Relaxed structures from a DFT study of the aqueous cleavage of the Si-O bond of Si(OH)3-OSi(OH)3 (a cluster model of SiO2) by water; 6 further explicit waters

They can include metastable forms and fragments. Learned potentials proposed many of the starting structures.

The reactants' complex (20 H, 14 O and 2 Si atoms, singlet), relaxed in B3LYP-D4 in a continuum of water:
36
pbc="F F F"
O 1.926 0.703 0.083
Si 1.37 -0.56 0.972
O 1.402 -0.244 2.568
O 2.35 -1.833 0.694
O -0.137 -0.933 0.484
Si -1.739 -0.712 0.31
O -2.321 -1.816 -0.726
O -2.491 -0.869 1.752
O -2.041 0.81 -0.229
O 1.848 -2.456 -1.942
O -1.352 2.731 1.585
O 1.462 0.207 -2.556
O 1.203 3.166 0.73
O -1.043 1.35 -2.637
O -0.636 -3.636 -1.706
O -0.985 0.747 3.419
H 1.654 1.634 0.335
H 0.576 0.125 2.973
H 2.311 -2.176 -0.232
H -1.696 -2.511 -1.076
H -2.086 -0.352 2.488
H -1.687 1.04 -1.136
H 1.746 -1.547 -2.32
H 2.492 -2.908 -2.507
H -1.698 2.126 0.882
H -1.996 3.45 1.668
H 1.718 0.5 -1.646
H 2.106 0.614 -3.156
H 1.732 3.496 1.473
H 0.279 3.099 1.078
H -1.565 0.918 -3.331
H -0.15 0.928 -2.685
H -0.524 -4.379 -1.093
H 0.266 -3.243 -1.799
H -1.155 0.937 4.354
H -1.138 1.592 2.927

The products' complex (20 H, 14 O and 2 Si atoms, singlet), relaxed in B3LYP-D4 in a continuum of water:
36
pbc="F F F"
O -3.132 -0.517 -0.511
Si -2.091 0.614 -1.028
O -1.729 1.595 0.239
O -2.748 1.444 -2.277
O -0.717 0.002 -1.681
Si 1.237 -0.736 1.589
O -0.204 -1.107 2.246
O 1.682 0.814 1.806
O 1.156 -1.093 -0.02
O -0.055 -3.433 -0.977
O 2.313 -1.703 2.359
O 3.077 -0.256 -1.611
O 0.725 2.698 0.114
O -1.931 0.786 2.828
O 1.336 1.733 -2.358
O -2.054 -2.58 0.765
H -2.765 -1.307 -0.012
H -0.876 2.103 0.198
H -3.548 1.968 -2.124
H -0.822 -0.371 2.536
H 1.347 1.52 1.196
H -0.088 -0.455 -1.069
H 0.417 -4.226 -0.682
H 0.489 -2.679 -0.659
H 0.896 3.636 0.29
H 3.239 -1.688 2.076
H 3.847 0.098 -1.139
H 1.94 -0.823 -0.591
H 2.599 0.533 -1.961
H 1.031 2.521 -0.81
H -1.939 1.174 1.919
H -1.598 1.489 3.406
H 1.305 2.217 -3.197
H 0.538 1.157 -2.34
H -1.453 -3.004 0.109
H -1.428 -2.125 1.372

An intermediate (20 H, 14 O and 2 Si atoms, singlet), relaxed in B3LYP-D4 in a continuum of water:
36
pbc="F F F"
O 0.41 -2.013 1.122
Si 1.228 -0.594 0.964
O 2.809 -0.83 0.674
O 1.111 0.208 2.374
O 0.564 0.284 -0.246
Si -0.359 0.227 -1.626
O -1.114 -1.2 -2.064
O -0.81 1.698 -2.251
O 0.993 -0.058 -2.651
O -2.223 -1.304 1.495
O -1.968 0.53 -0.48
O -1.733 2.662 1.076
O 3.529 -0.322 -1.842
O 0.928 3.091 0.347
O -1.454 0.776 3.115
O 0.238 -3.436 -1.147
H 0.404 -2.618 0.33
H 3.145 -0.634 -0.245
H 0.208 0.431 2.715
H -2.028 -1.329 -1.772
H -0.192 2.031 -2.917
H 0.79 -0.322 -3.559
H -2.91 -1.987 1.532
H -1.357 -1.772 1.428
H -2.138 -0.173 0.201
H -1.67 2.137 1.904
H -1.912 1.386 0.049
H -0.808 2.942 0.889
H 3.977 0.531 -1.943
H 2.613 -0.184 -2.207
H 1.527 3.187 1.103
H 0.966 2.141 0.119
H -1.905 0.001 2.706
H -1.711 0.78 4.049
H -0.23 -2.716 -1.63
H 1.081 -3.549 -1.612

An intermediate (20 H, 14 O and 2 Si atoms, singlet), relaxed in B3LYP-D4 in a continuum of water:
36
pbc="F F F"
O 0.201 2.059 -1.614
Si 0.915 0.656 -1.147
O 2.08 1.058 -0.059
O 1.666 0 -2.457
O -0.145 -0.372 -0.496
Si -1.409 -1.447 -1.12
O -0.741 -2.676 -0.162
O -2.552 -0.371 -0.457
O -2.651 -2.579 -1.651
O -0.658 2.195 2.2
O -0.845 -1.163 -2.695
O -2.036 2.184 0.013
O -0.107 -0.274 2.207
O 2.595 -0.848 1.761
O 1.606 3.205 1.532
O 1.915 -2.981 0.264
H -0.611 2.29 -1.107
H 2.369 0.365 0.594
H 1.02 -0.539 -2.957
H -1.219 -3.514 -0.241
H -3.468 -0.669 -0.537
H -3.284 -2.226 -2.292
H -1.253 2.254 1.373
H 0.22 2.671 1.96
H -0.192 -0.398 1.225
H -1.283 -1.697 -3.372
H -2.83 2.732 -0.076
H -2.313 1.236 -0.156
H -0.416 1.181 2.283
H 0.848 -0.435 2.358
H 3.452 -0.953 2.199
H 2.429 -1.687 1.25
H 1.866 2.495 0.889
H 1.541 4.02 1.01
H 2.342 -2.917 -0.604
H 0.947 -2.857 0.083

An intermediate (20 H, 14 O and 2 Si atoms, singlet), relaxed in B3LYP-D4 in a continuum of water:
36
pbc="F F F"
O 0.05 1.907 -1.764
Si 0.868 0.629 -1.186
O 2.022 1.142 -0.156
O 1.581 -0.205 -2.394
O -0.17 -0.368 -0.344
Si -1.574 -1.579 -0.955
O -0.713 -2.714 -0.068
O -2.592 -0.519 -0.148
O -2.869 -2.595 -1.435
O -0.705 2.451 2.224
O -1.002 -1.187 -2.476
O -2.121 2.158 -0.171
O -0.029 -0.165 2.155
O 2.681 -0.663 1.684
O 1.721 3.455 1.328
O 2.002 -2.86 0.279
H -0.771 2.145 -1.257
H 2.387 0.497 0.514
H 0.93 -0.742 -2.884
H -1.15 -3.575 0.001
H -3.522 -0.79 -0.176
H -2.637 -3.379 -1.952
H -1.263 2.431 1.414
H 0.127 2.895 1.937
H -0.132 -0.307 0.704
H -1.533 -1.533 -3.208
H -2.912 2.666 -0.407
H -2.395 1.205 -0.161
H -0.238 0.8 2.292
H 0.937 -0.261 2.294
H 3.551 -0.73 2.104
H 2.521 -1.525 1.211
H 1.879 2.686 0.732
H 1.657 4.221 0.739
H 2.388 -2.798 -0.608
H 1.026 -2.792 0.136
